Calculated properties

formula, functional, remark, reaction energy (each species adsorbed separately) [eV]
SiH2OCH3(a) → SiHOCH3(a) + H(a) on the Si-terminated (10-12) face of TaSi2, RPBE//rev-vdW-DF2, not checked against measurements; the surface itself rearranges, -0.15